First-principles data

[r2SCAN meta-GGA] V5ZnAl4 [#123]: first-neighbor distance r(Al–Al) = 2.67 Å, first-neighbor distance r(V–V) = 2.67 Å, first-neighbor distance r(Zn–Zn) = 2.67 Å
[r2SCAN meta-GGA] HoCo6Ge6 [#191]: real part of the relative permittivity at 633 nm = 6.7, imaginary relative permittivity (2nk) at 633 nm = 16
[r2SCAN meta-GGA] Ca5Pd2Ag [#140]: number of electrons outside the atoms per formula unit = 0.07
[r2SCAN meta-GGA] V4Cr3Al [P4/mmm]: absolute value of eQV_zz/h at the aluminum nucleus = 0.385 MHz, highest zero-field quadrupole resonance frequency of the Al nuclei = 0.115 MHz
[r²SCAN+U] RbMnF4 [#14]: mean atoms-in-molecules (AIM) charge on Rb = 0.93 e, mean atoms-in-molecules (AIM) charge on Mn = 2.04 e, mean atoms-in-molecules (AIM) charge on F = -0.74 e
[r2SCAN meta-GGA] VNi5Rh2 [#55]: cell volume per atom = 11.7 Å3/atom
[r²SCAN+rVV10] CuP4S3Br [#2]: heat of formation = -0.26 eV/atom
[r2SCAN meta-GGA] Y3MnGa12 [P4/mmm]: heat of formation = -0.41 eV/atom